DFT results

Within DFT-r2SCAN, cubic Fe [Im-3m, #229] (tensile loading in the [110] direction, uniaxial stress state) (remark: not checked against measurements; functionals differ widely for this metal; in PBEsol an instability sets in before the peak) is found to have an engineering tensile strain at the peak stress of 32.5 %.
Within RPBE, cubic SnBaO3 [Pm-3m, #221] (cubic perovskite, uniaxial tensile stress along [100], all other stress components zero) (remark: not checked against measurements; in r2SCAN an instability sets in before the peak) is found to have an engineering tensile strain at the peak stress of 22.5 %.
Within DFT-PBEsol, hexagonal InP [P63mc, #186] (hexagonal wurtzite, tensile loading parallel to [0001], cell otherwise free to deform) (remark: not checked against measurements) is found to have an engineering tensile strain at the peak stress of 16.7 %.
Within RPBE, cubic AlCo [Pm-3m, #221] (tensile loading in the [211] direction, uniaxial stress state) (remark: not checked against measurements) is found to have an engineering tensile strain at the peak stress of 22.5 %.